crystal	case	functional	remark	quadrupole coupling C_Q of ¹⁷O [MHz]
low-density a-InGaZnO4 model with ρ = 5.53 g·cm⁻³	O atom (bonded to 2 Ga and 1 Zn; 2.81 Å from the defect) at an O vacancy holding one H (charge +1; as H on metal; the missing O was bonded to 1 In and 2 Ga; nearest metals Ga at 1.7 Å, In at 2.2 Å, Ga at 2.5 Å, Zn at 3.0 Å and Ga at 3.5 Å)	HSE06 on r2SCAN geometries	such values missed their lab check; a learned potential made the glass	5.03